DFT results

PdTlF6 in P-1 / DFT-r2SCAN / volume 14.2 Å³ per atom
CdTlSbCl6 in P312 / r²SCAN+rVV10 / volume 30.5 Å³ per atom
FeNdGe2 in P-1 / DFT-r2SCAN / volume 19.4 Å³ per atom
FeTi5P6O24 in P1 / r²SCAN+U / volume 12.3 Å³ per atom
Rh2Ni6Fe in C2/m / DFT-r2SCAN / volume 11.6 Å³ per atom
Zr2CoSi in Amm2 / DFT-r2SCAN / volume 17.5 Å³ per atom
Ni3Sc2Si5 in Cmc2_1 / DFT-r2SCAN / volume 13.7 Å³ per atom
SnPt4Sr2Sb3 in P-4m2 / DFT-r2SCAN / volume 23.2 Å³ per atom
Al3Au2Ca3 in Pnma / DFT-r2SCAN / volume 23.4 Å³ per atom
Fe3MnLi4O8 in C2/m / r²SCAN+U / volume 9.1 Å³ per atom
Na2GaAs2 in C2/m / DFT-r2SCAN / volume 23.2 Å³ per atom
Al2Ag5Mg in I4/mmm / DFT-r2SCAN / volume 16.8 Å³ per atom
Pt6Ni5Fe in Immm / DFT-r2SCAN / volume 13.2 Å³ per atom
Ag2InTeSe4 in I-4m2 / DFT-r2SCAN / volume 23.2 Å³ per atom
GaLaBa2Te5 in P-1 / r²SCAN+rVV10 / volume 36.7 Å³ per atom
Co4Rh3 in I4/mmm / DFT-r2SCAN / volume 12.3 Å³ per atom